Within r2SCAN, an O atom (bonded to 3 In and 1 Zn; 3.70 Å from the defect) at interstitial H (charge -1; as a hydroxyl; nearest metals In at 2.4 Å, In at 2.5 Å, In at 2.6 Å, Zn at 2.6 Å and In at 2.9 Å) in amorphous ternary oxide containing indium and zinc in a mole ratio of 2 to 1 (remark: such values missed their lab check; a learned potential made the glass; the structure isn't a minimum in HSE06; it may ionize in a larger cell; metals trap two of the electrons, and in HSE06 such forms are almost never as stable as charge +1; includes a lasting rearrangement of the glass; the sign means little, as η is near 1) is found to have a quadrupole coupling C_Q of ¹⁷O of 2.14 MHz and a field-gradient asymmetry η of 0.97.
Within r2SCAN, an O atom (bonded to 2 Ga and 1 Zn; 2.89 Å from the defect) at an O vacancy holding one H (charge -1; as H on metal; the missing O was bonded to 1 In, 1 Ga and 2 Zn; nearest metals Zn at 1.9 Å, Zn at 2.0 Å, Ga at 2.2 Å, In at 2.2 Å and Ga at 3.4 Å) in amorphous indium gallium zinc oxide with an atomic ratio of In:Ga:Zn = 1:4:1 (remark: such values missed their lab check; a learned potential made the glass; metals trap two of the electrons, and in HSE06 such forms are almost never as stable as charge +1; includes a lasting rearrangement of the glass) is found to have a quadrupole coupling C_Q of ¹⁷O of 3.91 MHz and a field-gradient asymmetry η of 0.84.